DFT (PBEsol) predicts that a neutral In vacancy (V_In) (site 4 of 7) in monoclinic In7As5Sb2 (#8) (42-atom supercell, referenced to the pure elements) (remark: doubtful) has a defect formation energy of 1.68 eV.
r2SCAN meta-GGA gives a neutral native Ti interstitial (Ti_i) in trigonal Ti3FeS6 (#163) (40-atom supercell, referenced to the pure elements) (remark: doubtful) a defect formation energy of -2.20 eV.
PBEsol+D3(BJ) gives a neutral Na-on-La antisite (Na_La) in monoclinic NaSr2LaS4 (#10) (32-atom supercell, referenced to the pure elements) (remark: doubtful: it includes the strain energy of another functional's geometry) a defect formation energy of 6.02 eV.
r2SCAN+D3(BJ) predicts that a neutral Sr vacancy (V_Sr) (site 1 of 2) in tetragonal Sr8AuP5 (#82) (28-atom supercell, referenced to the pure elements) has a defect formation energy of 4.40 eV.
r2SCAN meta-GGA gives a neutral Mn vacancy in MnAgAl2 (P4/mmm) (32-atom cell, from the pure elements) a defect formation energy of 1.29 eV.
r2SCAN meta-GGA predicts that a neutral Pd vacancy (site 4 of 5) in MnPd12Sb3 (P4/mmm) (32-atom cell, from the pure elements) (remark: doubtful: it includes the strain energy of another functional's geometry) has a defect formation energy of 1.04 eV.
rMS-RPBEl predicts that a neutral Pt vacancy (V_Pt) (next to 6 Se) in trigonal Nb2Pt3S8Se2 (#164) (45-atom supercell, referenced to the pure elements) (remark: doubtful: it includes the strain energy of another functional's geometry) has a defect formation energy of 2.55 eV.
MACE-MPA-0 (machine-learned potential) predicts that a neutral P-on-Pd antisite (11-fold site) in ScPd7P2 (I4/mmm) (30-atom cell, from the pure elements) has a defect formation energy of 1.24 eV.
HSE06 hybrid DFT predicts that a neutral O interstitial in W2MnB2 (P4/mbm) (30-atom cell, from the pure elements) (remark: not the ground state; doubtful: it includes the strain energy of another functional's geometry) has a defect formation energy of 2.63 eV.
MACE-MPA-0+D3(BJ) (machine-learned potential) gives a neutral Si vacancy (V_Si) (site 1 of 4) in monoclinic ordered Sr1.25Ca0.75Si (#6) (24-atom supercell, referenced to the pure elements) a defect formation energy of 2.27 eV.
SCAN+rVV10 gives a neutral Sb-on-P antisite in Sr4SbP2 (I-42d) (28-atom cell, from the pure elements) (remark: doubtful: it includes the strain energy of another functional's geometry) a defect formation energy of 0.15 eV.
r2SCAN meta-GGA gives a neutral Pt vacancy (V_Pt) in orthorhombic Y5Rh2Pt (#69) (32-atom supercell, referenced to the pure elements) a defect formation energy of 3.71 eV.
r2SCAN meta-GGA gives a neutral native Ta interstitial (Ta_i) in monoclinic HfTa2SnSe8 (#10) (36-atom supercell, referenced to the pure elements) (remark: doubtful: it includes the strain energy of another functional's geometry) a defect formation energy of 0.06 eV.
HSE06 hybrid DFT gives a neutral Cu vacancy (V_Cu) in triclinic AuCuNi3Sn2 (#1) (35-atom supercell, referenced to the pure elements) (remark: doubtful: it includes the strain energy of another functional's geometry) a defect formation energy of 0.87 eV.
r2SCAN+SOC gives a neutral Pd vacancy (V_Pd) (site 3 of 4) in tetragonal MgTi2Pd9 (#123) (48-atom supercell, referenced to the pure elements) (remark: doubtful: it includes the strain energy of another functional's geometry) a defect formation energy of 1.85 eV.
optB88-vdW predicts that a neutral Te-on-Hg antisite (Te_Hg) (4-fold site) in monoclinic Hg2TeBr3 (#14) (24-atom supercell, referenced to the pure elements) has a defect formation energy of 1.19 eV.
r2SCAN meta-GGA gives a neutral Pd vacancy in HfRhPdSn (F-43m) (32-atom cell, from the pure elements) a defect formation energy of 0.65 eV.
r2SCAN meta-GGA predicts that a neutral Cu vacancy in RuNiCuAl3 (P3m1) (36-atom cell, from the pure elements) has a defect formation energy of 0.39 eV.
r2SCAN+SOC gives a neutral B interstitial in CaPt2 (P63/mmc) (36-atom cell, Pt-rich) (remark: doubtful: it includes the strain energy of another functional's geometry) a defect formation energy of 0.89 eV.
BEEF-vdW predicts that a neutral native Ag interstitial (Ag_i) in rhombohedral AuAg12Sn6 (#148) (38-atom supercell, referenced to the pure elements) (remark: doubtful: it includes the strain energy of another functional's geometry) has a defect formation energy of 0.50 eV.
r2SCAN meta-GGA gives a neutral Ba vacancy (next to 4 Ga and 8 Pt) in Ba2Pt3Ga (Pmm2) (24-atom cell, from the pure elements) a defect formation energy of 3.79 eV.
DFT (PBEsol) predicts that a neutral Mo vacancy (V_Mo) in hexagonal HfZrMoN3 (#187) (48-atom supercell, referenced to the pure elements) has a defect formation energy of 0.43 eV.
r2SCAN meta-GGA gives a neutral Co vacancy (14-fold site) in TiIr2Co3Al2 (P-4m2) (32-atom cell, from the pure elements) a defect formation energy of 0.94 eV.
PET-OMat-S (machine-learned potential) predicts that neutral H at an interstitial site (H_i) in monoclinic CoI3 (#12) (supercell size: 32 atoms, chemical potential limit: I-rich) (remark: doubtful: it includes the strain energy of another functional's geometry) has a defect formation energy of 0.92 eV.